First-principles data

harmonic transition-state theory on optB88-vdW//rev-vdW-DF2 predicts that the loss of one I atom from adsorbed MoI$_{4}$ to the Mo(110) surface, leaving MoI$_{3}$* and I*, at a hydrogen precoverage of 10.7 atoms per nm² (1.12 nm² cell) (remark: the same calculation in rev-vdW-DF2 missed its lab check on clean surfaces' barriers; the barrier may be too high, as the path starts above the reactants' lowest state; any barrier to entering the layer is left out; may be too fast, as any rise to the separated fragments isn't counted) has a log10 of the reactive sticking probability at 300 °C, assuming no blocking by the layer of 0.0.

harmonic transition-state theory on optB88-vdW//rev-vdW-DF2 gives the reaction Rh(acac)(cod)* → Rh(cod)* + acac* on Rh(211) precovered with 11.2 H per nm² (1.78 nm² cell, acac: acetylacetonate, cod: 1,5-cyclooctadiene) (remark: the same calculation in rev-vdW-DF2 missed its lab check on clean surfaces' barriers; any barrier to entering the layer is left out; only an estimate, as no saddle converged; may be too fast, as any rise to the separated fragments isn't counted) a log10 of the reactive sticking probability at 300 °C, assuming no blocking by the layer of 0.0.

harmonic transition-state theory on RPBE//rev-vdW-DF2 gives the reaction SiCl4* → SiCl3* + Cl* on Si-terminated tetragonal MoSi2(112) precovered with 3.6 (Cp) per nm² (1.65 nm² cell) (remark: the barrier may be too high, as the path starts above the reactants' lowest state; the layer rearranges into a higher form than its reference, and a lower one may exist; the search may have missed a lower arrangement of the layer; the saddle is mainly another motion than the bond's breaking; may be too fast, as any rise to the separated fragments isn't counted) a log10 of the reactive sticking probability at 300 °C, assuming no blocking by the layer of -44.2.

harmonic transition-state theory on RPBE//rev-vdW-DF2 gives the reaction Ir(CH2CHCH2)3* → Ir(CH2CHCH2)2(CH2CHCH)* + H* on Ir(111) precovered with 7.4 O per nm² (1.61 nm² cell) (remark: the barrier may be too low, as DFT didn't follow the whole path; any barrier to entering the layer is left out; may be too fast, as any rise to the separated fragments isn't counted) a log10 of the reactive sticking probability at 300 °C, assuming no blocking by the layer of -15.8.

harmonic transition-state theory on RPBE//rev-vdW-DF2 predicts that the reaction Al(CH3)2Cl* → Al(CH3)2* + Cl* on Al/Ni-terminated NiAl(110) precovered with 1.2 iPr-amd per nm² (1.64 nm² cell, iPr-amd: N,N'-diisopropylacetamidinate) (remark: may be too fast, as any rise to the separated fragments isn't counted) has a log10 of the reactive sticking probability at 300 °C, assuming no blocking by the layer of -18.6.

harmonic transition-state theory on r2SCAN+rVV10//rev-vdW-DF2 gives the reaction Ti(C6H6)2* → Ti(cyclo[CCHCHCHCHCH])(C6H6)* + H* on Si-terminated C54-TiSi2(111) precovered with 13.2 H per nm² (1.82 nm² cell) (remark: the same calculation in rev-vdW-DF2 missed its lab check on clean surfaces' barriers; the layer has a lower arrangement that the search missed; the surface itself rearranges; counts from the reactant's rearranged layer; the search may have missed a lower arrangement of the layer; may include a further rebuilding of the surface; any barrier to entering the layer is left out; may be too fast, as any rise to the separated fragments isn't counted) a log10 of the reactive sticking probability at 300 °C, assuming no blocking by the layer of -5.7.

harmonic transition-state theory on rev-vdW-DF2 predicts that the reaction Ru(C6H6)(chd)* → Ru(cyclo[CH2CHCHCHCHCH])(C6H6)* + H* on Ru(10-15) precovered with 5.9 O per nm² (1.69 nm² cell, chd: 1,3-cyclohexadiene) (remark: this method missed its lab check on clean surfaces' barriers; the barrier may be far too high, as the path may not begin at the reactant's lowest pose; the layer rearranges into a higher form than its reference, and a lower one may exist; the search may have missed a lower arrangement of the layer; the barrier may be too low, as DFT didn't follow the whole path; may be too fast, as any rise to the separated fragments isn't counted) has a log10 of the reactive sticking probability at 300 °C, assuming no blocking by the layer of 0.0.

harmonic transition-state theory on optB88-vdW//rev-vdW-DF2 gives the decomposition of Al(C$_{2}$H$_{5}$)$_{3}$* to Al(C$_{2}$H$_{5}$)$_{2}$* + C$_{2}$H$_{5}$* on Cl-covered Al/Sc-terminated Al$_{3}$Sc(111) at 6.9 Cl/nm² (1.16 nm² cell) (remark: the same calculation in rev-vdW-DF2 missed its lab check on clean surfaces' barriers; the layer rearranges into a higher form than its reference, and a lower one may exist; any barrier to entering the layer is left out; may be too fast, as any rise to the separated fragments isn't counted) a log10 of the reactive sticking probability at 300 °C, assuming no blocking by the layer of -3.8.

harmonic transition-state theory on rev-vdW-DF2 predicts that the reaction SiH3Cl* → SiH2Cl* + H* on Si-terminated TaSi2(10-12) precovered with 6.5 I per nm² (1.53 nm² cell) (remark: this method missed its lab check on clean surfaces' barriers; the barrier may be far too high, as the path may not begin at the reactant's lowest pose; the surface itself rearranges; the layer rearranges into a higher form than its reference, and a lower one may exist; the search may have missed a lower arrangement of the layer; getting through the layer probably has a higher barrier) has a log10 of the reactive sticking probability at 300 °C, assuming no blocking by the layer of -10.1.

harmonic transition-state theory on r2SCAN+rVV10//rev-vdW-DF2 gives the reaction Cu(acac)2* → Cu(CH3C(O)CHC(CH2)O)(acac)* + H* on Al-terminated θ-CuAl2(001) precovered with 16.4 H per nm² (1.83 nm² cell, acac: acetylacetonate) (remark: the same calculation in rev-vdW-DF2 missed its lab check on clean surfaces' barriers; the barrier may be too high, as the path starts above the reactants' lowest state; the surface itself rearranges; the layer rearranges into a higher form than its reference, and a lower one may exist; may include a further rebuilding of the surface; may be too fast, as any rise to the separated fragments isn't counted) a log10 of the reactive sticking probability at 300 °C, assuming no blocking by the layer of 0.0.

harmonic transition-state theory on RPBE//rev-vdW-DF2 predicts that the reaction Ni(CH2CHCH2)(Cp)* → Ni(CH2CHCH2)* + (Cp)* on Ni-terminated δ-Ni2Si(100) (axes b < a < c) precovered with 1.9 CH2CHCH2 per nm² (1.05 nm² cell) (remark: the layer rearranges into a higher form than its reference, and a lower one may exist; may be too fast, as any rise to the separated fragments isn't counted) has a log10 of the reactive sticking probability at 300 °C, assuming no blocking by the layer of -12.3.

harmonic transition-state theory on optB88-vdW//rev-vdW-DF2 gives Si$_{2}$H$_{6}$* → SiH$_{3}$SiH$_{2}$* + H* on I-precovered, Si-terminated NbSi$_{2}$(10-12) (5.2 I/nm²) (1.53 nm² cell) (remark: the same calculation in rev-vdW-DF2 missed its lab check on clean surfaces' barriers; the layer rearranges into a higher form than its reference, and a lower one may exist; any barrier to entering the layer is left out; no saddle, as the path falls straight to the products) a log10 of the reactive sticking probability at 300 °C, assuming no blocking by the layer of -0.6.

harmonic transition-state theory on r2SCAN+rVV10//rev-vdW-DF2 predicts that SiH$_{3}$CH$_{3}$(ads) → CH$_{3}$(ads) + SiH$_{3}$(ads) on the Si-terminated (111) surface of NiSi$_{2}$ at a CH$_{2}$CHCH$_{2}$ precoverage of 5.2 nm⁻² (1.15 nm² cell) (remark: the same calculation in rev-vdW-DF2 missed its lab check on clean surfaces' barriers; the layer has a lower arrangement that the search missed; the barrier may be too high, as the path starts above the reactants' lowest state; the layer rearranges into a higher form than its reference, and a lower one may exist; the search may have missed a lower arrangement of the layer) has a log10 of the reactive sticking probability at 300 °C, assuming no blocking by the layer of -30.1.

harmonic transition-state theory on RPBE//rev-vdW-DF2 predicts that the reaction Co(acac)3* → Co(CH3C(O)CHC(CH2)O)(acac)2* + H* on Co/Si-terminated CoSi(100) precovered with 3.8 I per nm² (1.56 nm² cell, acac: acetylacetonate) (remark: the search may have missed a lower arrangement of the layer; any barrier to entering the layer is left out; may be too fast, as any rise to the separated fragments isn't counted) has a log10 of the reactive sticking probability at 300 °C, assuming no blocking by the layer of -41.5.

harmonic transition-state theory on r2SCAN+rVV10//rev-vdW-DF2 predicts that Al(CH$_{3}$)$_{3}$_ad → Al(CH$_{3}$)$_{2}$_ad + CH$_{3}$_ad on I-precovered Al$_{3}$Ta(110) (Al-term., 5.7 I_ad/nm²) (1.4 nm² cell) (remark: the same calculation in rev-vdW-DF2 missed its lab check on clean surfaces' barriers; any barrier to entering the layer is left out; only an estimate, as no saddle converged) has a log10 of the reactive sticking probability at 300 °C, assuming no blocking by the layer of -3.5.

harmonic transition-state theory on r2SCAN+rVV10//rev-vdW-DF2 gives the reaction Ni(CH2CHCH2)2* → Ni(CH2CHCH2)* + CH2CHCH2* on Ni/Si-terminated NiSi(111) precovered with 2.6 N(CH3)2 per nm² (1.16 nm² cell) (remark: the same calculation in rev-vdW-DF2 missed its lab check on clean surfaces' barriers; the layer rearranges into a higher form than its reference, and a lower one may exist; any barrier to entering the layer is left out; no saddle was found on the path; may be too fast, as any rise to the separated fragments isn't counted) a log10 of the reactive sticking probability at 300 °C, assuming no blocking by the layer of 0.0.

harmonic transition-state theory on rev-vdW-DF2 predicts that MoO$_{2}$Br$_{2}$* → MoO$_{2}$Br* + Br* on Mo-precovered, Si-terminated Mo$_{3}$Si(110) (17.7 Mo/nm²) (1.35 nm² cell) (remark: this method missed its lab check on clean surfaces' barriers; may be too fast, as any rise to the separated fragments isn't counted) has a log10 of the reactive sticking coefficient at 300 °C of 0.0.

harmonic transition-state theory on RPBE//rev-vdW-DF2 predicts that the reaction IrCl(CO)3* → Ir(CO)3* + Cl* on Si-terminated IrSi(011) (axes b < a < c) precovered with 7.6 Cl per nm² (1.57 nm² cell) (remark: the barrier may be far too high, as the path may not begin at the reactant's lowest pose; the layer rearranges into a higher form than its reference, and a lower one may exist; may be too fast, as any rise to the separated fragments isn't counted) has a log10 of the reactive sticking probability at 300 °C, assuming no blocking by the layer of -33.2.

harmonic transition-state theory on RPBE//rev-vdW-DF2 predicts that the reaction Ru(acac)2(CO)2* → Ru(CH3C(O)CC(CH3)O)(acac)(CO)2* + H* on Al-terminated RuAl(100) precovered with 14.9 Al per nm² (1.61 nm² cell, acac: acetylacetonate) (remark: the layer is metastable; may be too fast, as any rise to the separated fragments isn't counted) has a log10 of the reactive sticking coefficient at 300 °C of -25.1.